DFT results

| crystal | space group | method | local spin moment on Pt [μ_B] |
|---|---|---|---|
| Pt (platinum) | Fm-3m, #225 | rVV10 | 0.00 |